Computed values

* hydroxylated m-HfO2(-111) with 2.3 terminal and 2.3 bridging OH groups per nm², band of the rock of CH3 bonded to C (mixed with the twist of CH2 bonded to C and S; rock of CH2 bonded to C and S; one mode per cell) at the reacting site after the step OH* + EtSH → SEt* + H2O, 1.3 nm² cell: r2SCAN+rVV10 (remark: the product may have lower forms) share of the named motion in the band 40 %
* β-phase Si3N4 (0001) surface with areal densities of 6.0 NH2/nm² and 6.0 NH/nm², band of the skeletal bend at C bonded to three C and Ru (2 modes per cell) at the reacting site after the step Ru(dmbd)(CO)3 → Ru(dmbd)(CO)2* + CO (dmbd = 2,3-dimethylbutadiene), 1.5 nm² cell: r2SCAN+rVV10 (remark: the product may have lower forms) share of the named motion in the band 32 %